First-principles data

PrZnSbO [P4/nmm], (001) surface, ending in half a plane of Zn over Sb, from the bulk band edges
functional: DFT-r2SCAN
remark: 4f levels left out
IP: 4.69 eV

(10-12)-oriented S1 Se2 Sr3 surface [P-3m1], top layer S1 Se2 Sr3, then S1 Se2 Sr3, from the bulk band edges
functional: DFT-HSE06
IP: 5.03 eV

(01-12)-oriented F6 Ni1 Rh1 surface [R-3], top layer a half-occupied layer of F, then 2 F and NiRh, from the bulk band edges
functional: DFT-HSE06
IP: 9.80 eV

(001)-oriented Ag1 K2 S4 Ta1 surface [Fddd], top layer K, then 2 S, from the bulk band edges
functional: r2SCAN+rVV10
IP: 5.13 eV

(110)-oriented Ag1 Cu1 Ga2 Se4 surface [I-4], top layer AgGaSe2, then Se, from the bulk band edges
functional: DFT-HSE06
IP: 5.81 eV

(10-2)-oriented C8H8Cu2N8 surface [P21/c], top layer N (out of CNH), then CH (out of CNH) and H, from the bulk band edges
functional: r2SCAN+rVV10
IP: 5.97 eV

(011)-oriented F6 Sn1 Zr1 surface [P2/c], top layer F (out of ZrF), then F, F, Zr (out of ZrF) and SnF, from the bulk band edges
functional: DFT-HSE06
IP: 8.43 eV

Fe(SeO3)F [P21/c], (100) surface, ending in O over Se, from the bulk band edges
functional: r2SCAN+U
IP: 8.36 eV

SrVF5 [P21/c], (010) surface, ending in half a plane of F over F, from the bulk band edges
functional: r2SCAN+U
IP: 6.10 eV

(110)-oriented Cu2 S3 Se1 Si1 Zn1 surface [Cm], top layer a half-occupied layer of Zn, then Se, from the bulk band edges
functional: DFT-HSE06
IP: 5.50 eV

C8H8BF2LiN2O4 [P21/m], (110) surface, ending in F over H (out of CH2), BO (out of BOF), F (out of NF), C, H, COH (out of COH3), CO (out of COH) and C2H, from the bulk band edges
functional: DFT-HSE06
IP: 8.88 eV

(01-12)-oriented Ba3 In4 O9 surface [R32], top layer BaO, then O, from the bulk band edges
functional: DFT-HSE06
IP: 4.94 eV

(110)-oriented Ba2 Ca1 O6 W1 surface [I4/m], top layer O, then 2 Ba, from the bulk band edges
functional: DFT-r2SCAN
IP: 4.48 eV

(001)-oriented Br3 In1 Mg1 surface [Pnma], top layer Br, then In, from the bulk band edges
functional: r2SCAN+rVV10
IP: 5.72 eV

TlEuMo2O8 [P4/nnc], (101) surface, ending in half a plane of Tl over O, from the bulk band edges
functional: DFT-HSE06
IP: 8.31 eV

(10-14)-oriented Ba4 Nb2 O9 surface [P63/m], top layer 3 O, then NbO2, from the bulk band edges
functional: DFT-HSE06
IP: 5.87 eV

half-Heusler TiCoSb [F-43m], (111) surface, ending in Ti over Co, from the bulk band edges
functional: DFT-r2SCAN
IP: 4.03 eV

(10-11)-oriented Al2 As2 Ca1 O7 surface [R32], top layer a half-occupied layer of Ca, then O, from the bulk band edges
functional: DFT-r2SCAN
IP: 5.83 eV

(001)-oriented Se3 Sn2 surface [Pnma], top layer Se, then Sn, from the bulk band edges
functional: DFT-HSE06
IP: 5.33 eV

(-112)-oriented Gd3 Nb1 O7 surface [P-1], top layer O, then O and O, from the bulk band edges
functional: DFT-r2SCAN
IP: 6.29 eV

(101)-oriented P4 Pd1 Si3 surface [I-42m], top layer a half-occupied layer of Pd, then P, from the bulk band edges
functional: DFT-HSE06
IP: 6.05 eV

(010)-oriented Ga2 S5 Sr2 surface [Pbca], top layer S, then S and 2 Sr, from the bulk band edges
functional: DFT-r2SCAN
IP: 5.25 eV

(10-11)-oriented Bi2 O6 Sr1 surface [P-31m], top layer O, then O and Bi, from the bulk band edges
functional: DFT-r2SCAN
IP: 7.63 eV

(132)-oriented Cd3 S2 Te1 surface [Fdd2], top layer Cd3 S2 Te1, then Cd3 S2 Te1, from the bulk band edges
functional: r2SCAN+rVV10
IP: 5.85 eV

(101)-oriented Cr1 Ge1 Mn1 O6 surface [P42nm], top layer O, then Cr, O, O and Mn, from the bulk band edges
functional: r2SCAN+U
IP: 7.77 eV

(100)-oriented Cd1 Mg1 Te2 surface [Pmc21], top layer MgTe, then CdTe, from the bulk band edges
functional: DFT-HSE06
IP: 6.00 eV

(010)-oriented Ba3 O1 P2 surface [Pbam], top layer Ba, then O, from the bulk band edges
functional: DFT-HSE06
remark: The ionisation energy lies outside the usual range, so it may be wrong
IP: 1.48 eV

(100)-oriented Ba3 O5 Si1 surface [I4/mcm], top layer Ba, then 2 O, from the bulk band edges
functional: DFT-HSE06
IP: 4.02 eV

(110)-oriented N3 W1 Y1 surface [C2/c], top layer a half-occupied layer of N, then Y, from the bulk band edges
functional: DFT-r2SCAN
IP: 6.02 eV

(110)-oriented F2 Li1 Rb1 surface [C2/c], top layer Li, then F, from the bulk band edges
functional: DFT-HSE06
IP: 8.31 eV

(100)-oriented Ba1 Cu1 La1 S3 surface [Pnma], top layer a half-occupied layer of Cu, then S, Ba, S, S, La, La, S, S, Ba, S and 2 Cu, from the bulk band edges
functional: DFT-HSE06
IP: 4.85 eV

(100)-oriented Se5 Sn1 surface [C2/m], top layer 2 Se, then SnSe, from the bulk band edges
functional: r2SCAN+rVV10
IP: 5.90 eV